Simulation summary

Crystal	Symmetry	Case	Theory	Result
TaTiPt10	C2/m	-	DFT (r2SCAN)	density of states within about 0.4 eV of the Fermi level 0.745 states/eV per atom
CoPt4	I4/mmm	spins alternating (110) planes	DFT (r2SCAN)	density of states within about 0.4 eV of the Fermi level 1.193 states/eV per atom; largest spin moment on one atom 2.027 μB
TiNb3S8	P-3m1	-	rev-vdW-DF2	density of states within about 0.4 eV of the Fermi level 0.504 states/eV per atom
m-Nb12O29	-	(100) biaxial strain, ε = -1.6%	DFT (PBEsol)	density of states within about 0.4 eV of the Fermi level 0.177 states/eV per atom; energy relative to the unstrained cell 6.299 meV/atom; mean in-plane stress, positive in tension -4.490 GPa